Simulation summary

According to r2SCAN+rVV10, CsSbO₂ [No. 15] has a formation energy from the elements of -1.68 eV/atom. According to r²SCAN, Hf₃N [No. 166] has a cell volume per atom of 17.2 Å³/atom. According to r2SCAN+rVV10, HgCd2O2(OH)Cl [C2/m] has a shear modulus μ of 13 GPa and a Young's modulus of 34 GPa. At the vdW-DF-cx level, Ti₂HfMg₃N₆ [No. 12] shows a formation energy from the elements of -1.53 eV/atom. According to HSE, MoTa₂Rb₂TeO₁₂ [No. 5] has a theoretical smallest direct gap of 4.24 eV, a crystallographic density D_x of 5.73 g/cm^3 and an energy above the convex hull of competing phases of 12 meV per atom. At the r²SCAN level, Cs6TlPb5Br18 [P-1] shows an ε_elec from r2SCAN of 4.88. According to r²SCAN, Ba2ThTaO6 [I4/m] has a net spin moment of 0.00 μB per atom. According to r²SCAN, Hf₆Rb₂N₉ [No. 148] has a cell volume per atom of 15.4 Å³/atom. According to r²SCAN, SnYGe [No. 63] has a net spin moment of 0.00 μB per atom. At the a fit to the RPA's screening (on r2SCAN's bands) level, AlBiO₃ [No. 54] shows an inverse screening length μ of 1.33 Å⁻¹. At the r²SCAN level, Sc₁₆CsN₁₆ [No. 139] shows a cell volume per atom of 12.4 Å³/atom. At the r2SCAN+rVV10 level, Nb4Pb2C3 [P-3m1] shows a net spin moment of 0.00 μB per atom. According to r²SCAN, ZnV7O17 [P-1] has a net spin moment of 0.00 μB per atom. At the r²SCAN level, magnesium orthotellurate [No. 146] shows a crystallographic density D_x of 4.65 g/cm^3, an energy above the convex hull of competing phases of 10 meV per atom and an atomisation energy per atom of 4.77 eV/atom. Measurements on Mg3TeO6 (R-3) find a density of 4.45 g/cm³ (single crystal, X-ray density, X-ray diffraction). At the HSEsol level, EuGe₁₆Te₃₁ [No. 1] (remark: the magnetic order is undecided) shows a net spin moment of 0.15 μB per atom. At the r²SCAN level, Hf7B10N2 [P-6m2] shows a formation energy from the elements of -1.23 eV/atom.